* Ni (nickel) [Fm-3m, No. 225], [211] tensile deformation with full transverse and shear relaxation: GGA-PBEsol ε_trans (⊥ load, ⊥ [01-1]) at ε_axial = +1% -0.2 %, ε_trans (⊥ load, ⊥ [01-1]) at ε_axial = +2.5% -0.5 %, ε_trans (⊥ load, ⊥ [01-1]) at ε_axial = +5% -1.2 %, ε_trans (⊥ load, ⊥ [01-1]) at ε_axial = +7.5% -1.9 %
* BaF2 (barium difluoride) [Fm-3m, No. 225], fluorite structure, uniaxial tension along [100], all other stress components relaxed: r²SCAN (remark: past the first instability in r2SCAN) ε_trans (⊥ load, ⊥ [010]) at ε_axial = +17.5% -4.7 %, ε_trans (⊥ load, ⊥ [010]) at ε_axial = +20% -5.1 %, ε_trans (⊥ load, ⊥ [010]) at ε_axial = +22.5% -5.5 %, ε_trans (⊥ load, ⊥ [010]) at ε_axial = +25% -5.7 %, ε_trans (⊥ load, ⊥ [010]) at ε_axial = +27.5% -5.8 %, ε_trans (⊥ load, ⊥ [010]) at ε_axial = +30% -6.0 %
* Mo (molybdenum) [Im-3m, No. 229], ordered alloy formed by replacing 1 out of every 16 Mo atoms with Ta, charge-neutral Mo15Ta cell with Pm-3m symmetry, uniaxial tensile loading along [100], all other stress components relaxed to zero: r²SCAN ε_trans along [010] at ε_axial = +1% -0.2 %, ε_trans along [010] at ε_axial = +2.5% -0.6 %, ε_trans along [010] at ε_axial = +5% -1.2 %, ε_trans along [010] at ε_axial = +7.5% -1.8 %, ε_trans along [010] at ε_axial = +10% -2.4 %, ε_trans along [010] at ε_axial = +12.5% -3.2 %
* W5Si3 (pentatungsten trisilicide) [I4/mcm, No. 140], structure type W5Si3, tensile axis ∥ [110], other σij = 0: r²SCAN ε_trans along [001] at ε_axial = +1% -0.3 %, ε_trans along [001] at ε_axial = +2.5% -0.6 %, ε_trans along [001] at ε_axial = +5% -1.2 %, ε_trans along [001] at ε_axial = +7.5% -1.8 %, ε_trans along [001] at ε_axial = +10% -2.4 %
* WSe2 (tungsten(IV) selenide) [P63/mmc, No. 194], polytype 2H, tensile axis [10-10], other σij = 0: r²SCAN+rVV10 ε_trans (⊥ load, ⊥ [-12-10]) at ε_axial = +1% -0.1 %, ε_trans (⊥ load, ⊥ [-12-10]) at ε_axial = +2.5% -0.4 %, ε_trans (⊥ load, ⊥ [-12-10]) at ε_axial = +5% -0.9 %, ε_trans (⊥ load, ⊥ [-12-10]) at ε_axial = +7.5% -1.5 %, ε_trans (⊥ load, ⊥ [-12-10]) at ε_axial = +10% -2.0 %, ε_trans (⊥ load, ⊥ [-12-10]) at ε_axial = +12.5% -2.5 %
* AlN (aluminium nitride) [F-43m, No. 216], [100] tensile deformation with full transverse and shear relaxation: r²SCAN (remark: past the first instability in r2SCAN) ε_trans along [010] at ε_axial = +52.5% -3.2 %
* Ru (elemental ruthenium) [Fm-3m, No. 225], [100] tensile test at a constant confining pressure of 8 GPa, other stresses relaxed, stress and strain measured from the hydrostatically compressed state: r²SCAN (remark: past the first instability in r2SCAN) ε_trans (⊥ load, ⊥ [010]) at ε_axial = +10% -2.7 %, ε_trans (⊥ load, ⊥ [010]) at ε_axial = +12.5% -3.2 %, ε_trans (⊥ load, ⊥ [010]) at ε_axial = +15% -3.6 %, ε_trans (⊥ load, ⊥ [010]) at ε_axial = +17.5% -4.1 %, ε_trans (⊥ load, ⊥ [010]) at ε_axial = +20% -4.6 %, ε_trans (⊥ load, ⊥ [010]) at ε_axial = +22.5% -5.1 %
* ZrS2 [P-3m1], 1T polytype, in tension along [0001], other stresses relaxed: r²SCAN+rVV10 ε_trans (⊥ load, ⊥ [2-1-10]) at ε_axial = +1% 0.0 %, ε_trans (⊥ load, ⊥ [2-1-10]) at ε_axial = +2.5% -0.1 %, ε_trans (⊥ load, ⊥ [2-1-10]) at ε_axial = +5% -0.1 %, ε_trans (⊥ load, ⊥ [2-1-10]) at ε_axial = +7.5% -0.2 %, ε_trans (⊥ load, ⊥ [2-1-10]) at ε_axial = +8.8% -0.2 %, ε_trans (⊥ load, ⊥ [2-1-10]) at ε_axial = +10% -0.2 %
* BaSnO3 (barium metastannate) [Pm-3m, No. 221], cubic perovskite, uniaxial tensile stress along [100], all other stress components zero: r²SCAN (remark: past the first instability in r2SCAN) ε_trans along [010] at ε_axial = +7.5% -1.5 %, ε_trans along [010] at ε_axial = +10% -2.0 %, ε_trans along [010] at ε_axial = +12.5% -2.3 %, ε_trans along [010] at ε_axial = +15% -2.7 %, ε_trans along [010] at ε_axial = +17.5% -3.0 %, ε_trans along [010] at ε_axial = +20% -3.3 %
* SnO2 (tin(IV) oxide) [P42/mnm, No. 136], rutile-type, tension parallel to [100] (other stress components fully relaxed): r²SCAN ε_trans (⊥ load, ⊥ [010]) at ε_axial = +15% -2.2 %, ε_trans (⊥ load, ⊥ [010]) at ε_axial = +17.5% -2.5 %, ε_trans (⊥ load, ⊥ [010]) at ε_axial = +20% -2.9 %, ε_trans (⊥ load, ⊥ [010]) at ε_axial = +22.5% -3.2 %
* NbAl3 [I4/mmm], D022 structure, under a constant hydrostatic tension of 2 GPa, in tension along [100], other stresses relaxed, stress and strain counted from the hydrostatic state: r²SCAN ε_trans (⊥ load, ⊥ [010]) at ε_axial = +1% -0.1 %, ε_trans (⊥ load, ⊥ [010]) at ε_axial = +2.5% -0.2 %, ε_trans (⊥ load, ⊥ [010]) at ε_axial = +5% -0.4 %, ε_trans (⊥ load, ⊥ [010]) at ε_axial = +7.5% -0.4 %, ε_trans (⊥ load, ⊥ [010]) at ε_axial = +10% -0.4 %, ε_trans (⊥ load, ⊥ [010]) at ε_axial = +12.5% -0.3 %
* InP [F-43m], ordered alloy with Cd on 1 of 8 In sites, neutral In7CdP8 cell of symmetry F-43m, in tension along [111], other stresses relaxed: r²SCAN ε_trans (⊥ load, ⊥ [1-10]) at ε_axial = +1% -0.3 %, ε_trans (⊥ load, ⊥ [1-10]) at ε_axial = +2.5% -0.7 %, ε_trans (⊥ load, ⊥ [1-10]) at ε_axial = +5% -1.3 %, ε_trans (⊥ load, ⊥ [1-10]) at ε_axial = +7.5% -1.8 %, ε_trans (⊥ load, ⊥ [1-10]) at ε_axial = +10% -2.2 %, ε_trans (⊥ load, ⊥ [1-10]) at ε_axial = +12.5% -2.5 %